compound; symmetry; system; theory; remark; mean radial displacement of the defect's first coordination shell (positive outward) [Å]; largest displacement of a host atom [Å]
B2 WMo; Pm-3m; neutral Mo vacancy, 32-atom cell; DFT-r2SCAN; -; -0.021; 0.027
Ga5Al3As7Sb; Pm; neutral missing As atom (v_As) (site 2 of 7), 32-atom host supercell; DFT-r2SCAN; -; -0.165; 0.612
RbKTl2Cl4; P2/m; neutral K-on-Rb antisite, 32-atom cell; DFT-HSE06; -; -0.081; 0.088
Sr2BiF2; I4/mmm; neutral missing Sr atom (v_Sr), 25-atom host supercell; DFT-r2SCAN; -; 0.145; 0.323
TiVW4N6; Pm; neutral W vacancy (site 2 of 4), 24-atom cell; DFT-r2SCAN; -; 0.068; 0.099
Ag11CuSn3Sb; Pmm2; neutral missing Ag atom (v_Ag) (site 2 of 6), 32-atom host supercell; DFT-r2SCAN; -; -0.051; 0.181
CaCo2As2; I4/mmm; neutral missing As atom (v_As), 25-atom host supercell; DFT-r2SCAN; -; -0.184; 0.201
V4Fe3Co; P4/mmm; neutral missing Co atom (Va_Co), 32-atom host supercell; DFT-r2SCAN; doubtful; -0.083; 0.083
SrRuSi3; I4mm; neutral Si antisite on the Ru site (Si_Ru), 25-atom host supercell; DFT-r2SCAN; -; 0.154; 0.163
PdNi3GeSi3; R3; neutral missing Si atom (v_Si), 32-atom host supercell; DFT-r2SCAN; -; -0.017; 0.394
RuFeTe4; P2/m; neutral missing Fe atom (v_Fe), 24-atom host supercell; DFT-r2SCAN; -; 0.048; 0.087
In2Ga2PAs3; P-4m2; neutral P-on-In antisite, 32-atom cell; DFT-r2SCAN; -; -0.087; 0.091
Pd3Ge; I4/mcm; neutral missing Pd atom (v_Pd) (12-fold site), 32-atom host supercell; DFT-r2SCAN; -; -0.026; 0.057
MgLa2Ni4Sb3; P-4m2; neutral La vacancy, 30-atom cell; DFT-r2SCAN; -; -0.013; 0.166
Pd3NiSe6; R3; neutral missing Pd atom (v_Pd) (site 1 of 3), 30-atom host supercell; DFT-r2SCAN; -; -0.093; 0.242
Y2Sc3InN6; Pm; neutral missing Sc atom (v_Sc) (site 1 of 3), 24-atom host supercell; DFT-r2SCAN; -; 0.187; 0.212
Mg2HgZn5S8; P3m1; neutral missing Zn atom (v_Zn) (site 3 of 5), 64-atom host supercell; DFT-r2SCAN; -; 0.044; 0.081
Li2MnF5; C2/c; neutral missing Li atom (v_Li), 32-atom host supercell; DFT-HSE06; -; 0.148; 0.378
Zr3Ru4Ga; R-3m; neutral Ga antisite on the Ru site (Ga_Ru) (14-fold site), 32-atom host supercell; DFT-r2SCAN; -; 0.014; 0.103
BaPb2I6; R-3m; neutral I-on-Pb antisite, 36-atom cell; rVV10; -; 0.096; 0.570
RhCo3Al4; P4/mmm; neutral missing Co atom (v_Co) (site 1 of 2), 32-atom host supercell; DFT-r2SCAN; -; -0.032; 0.034
Hf5Se4; I4/m; neutral missing Hf atom (v_Hf) (12-fold site), 27-atom host supercell; DFT-r2SCAN; -; -0.059; 0.099
BaMnS2O8; P321; neutral missing O atom (v_O) (3-fold site), 36-atom host supercell; DFT-r2SCAN; -; -0.218; 0.785
YPtSi2; P2_1/m; neutral missing Si atom (v_Si) (4-fold site), 32-atom host supercell; DFT-r2SCAN; -; 0.023; 0.061